Calculated properties

1. bare Pt(111) slab, tricarbonyl(trimethylenemethane)ruthenium adsorbed on a full inhibitor layer of bis(dimethylamino)dimethylsilane (bound by SiMe2(NMe2)2 → SiC6H17N2* + ½ H2; 1.2 per nm²), less one molecule per cell,, 1.67 nm² cell, gas at 10 Pa: transition-state theory on rev-vdW-DF2//r2SCAN+rVV10 (remark: not checked against measurements; with estimated vibrations) log10 of the equilibrium fractional coverage by the intact molecule, ignoring reactions (250 °C) 0.0
2. gas-phase DEA channel W(C<sub>2</sub>H<sub>4</sub>)(CO)<sub>5</sub> + e⁻ → W(CO)<sub>5</sub>⁻ + C<sub>2</sub>H<sub>4</sub>: B2GP-PLYP-D3(BJ)//ωB97X-D3(BJ) (remark: not checked against measurements) thermochemical threshold energy at 0 K -0.66 eV
3. monoclinic HfO2 [P21/c], interstitial Co, net spin 1 μB at charge +2 and 2 μB at charge +1: r2SCAN meta-GGA (remark: a lower electronic state was found; such energies were too low in their lab check) vertical emission energy if radiative (electron capture at charge +2) 1.06 eV, vertical photoionization energy (electron release from charge +1) 3.42 eV
4. CH<sub>3</sub>NC* → CH<sub>3</sub>N* + C* on Al-terminated RuAl(100): optB88-vdW//rev-vdW-DF2 (remark: not checked against measurements) reaction energy (each species adsorbed separately) 0.40 eV